{"compound": "gaseous AsH2(OEt)", "method": "PBE0-D3(BJ)", "As-H distance (centre to ligand) [Å]": 1.535, "As-O distance (centre to ligand) [Å]": 1.783, "intrinsic atomic orbital charge on the central As [e]": 0.51, "Bader charge on the central As [e]": 1.18}
{"compound": "gaseous AsH2(CF3)⁺", "system": "doublet, cation of: (trifluoromethyl)arsine", "method": "ωB97X-D3(BJ)", "As-H distance (center to ligand) [Å]": 1.499, "As-C distance [Å]": 2.040, "C-As-H angle [degrees]": 110, "H-As-H angle [degrees]": 110}
{"compound": "gaseous AsHBr⁻", "system": "singlet, anion of: bromohydridoarsenic", "method": "ωB97X-D3(BJ)", "As-H distance [Å]": 1.530, "As-Br distance [Å]": 2.446, "Br-As-H angle [degrees]": 92}
{"compound": "gaseous AsH2(OSiMe3)", "system": "name: (trimethylsiloxy)arsine", "method": "ωB97X-D3(BJ)", "As-H distance (center to ligand) [Å]": 1.531, "As-O distance [Å]": 1.777, "H-As-H angle [degrees]": 91, "smallest H-As-O angle [degrees]": 98, "largest H-As-O angle [degrees]": 99}
{"compound": "gaseous AsH2(OMe)", "system": "name: methoxyarsine", "method": "ωB97X-D3(BJ)", "As-H distance (center to ligand) [Å]": 1.531, "As-O distance [Å]": 1.782, "H-As-H angle [degrees]": 91, "H-As-O angle [degrees]": 98}
{"compound": "gaseous AsH", "system": "name: arsenic monohydride", "method": "ωB97X-D3(BJ)", "As-H distance [Å]": 1.526}
{"compound": "gaseous AsH2(iPr)⁺", "system": "doublet, cation of: isopropylarsine", "method": "ωB97X-D3(BJ)", "As-H distance (center to ligand) [Å]": 1.502, "As-C distance (center to ligand) [Å]": 1.948, "smallest C-As-H angle [degrees]": 111, "largest C-As-H angle [degrees]": 113, "H-As-H angle [degrees]": 106}
{"compound": "gaseous AsH2(OiPr)", "system": "name: isopropoxyarsine", "method": "ωB97X-D3(BJ)", "As-H distance (center to ligand) [Å]": 1.532, "As-O distance [Å]": 1.778, "H-As-H angle [degrees]": 91, "smallest H-As-O angle [degrees]": 98, "largest H-As-O angle [degrees]": 99}
{"compound": "gaseous AsH2(SMe)⁻", "system": "doublet, anion of: (methanethiolato)arsine", "method": "ωB97X-D3(BJ)", "As-H distance (center to ligand) [Å]": 1.520, "As-S distance [Å]": 2.832, "H-As-H angle [degrees]": 93, "smallest H-As-S angle [degrees]": 85, "largest H-As-S angle [degrees]": 90}
{"compound": "gaseous AsH2(SiH3)⁺", "system": "doublet, cation of: (silyl)arsine", "method": "ωB97X-D3(BJ)", "As-H distance (center to ligand) [Å]": 1.495, "As-Si distance [Å]": 2.400, "H-As-H angle [degrees]": 106, "H-As-Si angle [degrees]": 118}
{"compound": "gaseous AsHCl2⁻", "system": "doublet, anion of: dichloroarsine", "method": "ωB97X-D3(BJ)", "As-H distance [Å]": 1.513, "As-Cl distance (center to ligand) [Å]": 2.463, "Cl-As-Cl angle [degrees]": 170, "Cl-As-H angle [degrees]": 85}
{"compound": "gaseous AsH2(SiH3)⁻", "system": "doublet, anion of: (silyl)arsine", "method": "ωB97X-D3(BJ)", "remark": "the ion is at best metastable", "As-H distance (center to ligand) [Å]": 1.522, "As-Si distance [Å]": 2.689, "H-As-H angle [degrees]": 92, "H-As-Si angle [degrees]": 95}
{"compound": "gaseous AsH2(NHMe)⁺", "system": "doublet, cation of: (methylamino)arsine", "method": "ωB97X-D3(BJ)", "As-H distance (center to ligand) [Å]": 1.508, "As-N distance [Å]": 1.818, "H-As-H angle [degrees]": 102, "H-As-N angle [degrees]": 98}
{"compound": "gaseous AsH2(iBu)", "method": "PBE0-D3(BJ)", "As-H distance (centre to ligand) [Å]": 1.520, "As-C distance (centre to ligand) [Å]": 1.980, "intrinsic atomic orbital charge on the central As [e]": 0.18, "Bader charge on the central As [e]": 0.80}
{"compound": "gaseous AsHF⁺", "system": "singlet, cation of: fluorohydridoarsenic", "method": "ωB97X-D3(BJ)", "As-H distance [Å]": 1.532, "As-F distance [Å]": 1.669, "F-As-H angle [degrees]": 95}